Within LDA + Landauer transport, Mn_Sc substitutional defect at the Σ3 (112)/[1-10] symmetric tilt GB in L1₂ Al3Sc (0.61 at/nm² of solute) (remark: the same calculation in r2SCAN missed its lab check on pure metals' clean boundaries; what a magnetic solute adds depends strongly on the functional; may not be converged) is found to have a specific resistance for spin-up electrons of 3.86 fΩ m² and a spin-down RA product of 3.58 fΩ m².
Within PBEsol + Landauer transport, Mn substituting for Al at the Σ9 (221)[1-10] symmetric tilt grain boundary in CsCl-type NiAl (1.35 solute atoms per nm²) (remark: the same calculation in r2SCAN missed its lab check on pure metals' clean boundaries; a lower structure may exist; what a magnetic solute adds depends strongly on the functional; may not be converged) is found to have a specific resistance for spin-up electrons of 2.16 fΩ m² and a spin-down RA product of 2.21 fΩ m².